Simulation summary

interstitial H at the (101) twin boundary in MnP-type NiSi, 0.99 solute atoms per nm²
functional: PBEsol
remark: not checked against measurements; a lower structure may exist
segregation energy from the same sort of site in bulk NiSi (negative if bound) at the most stable site: -0.76 eV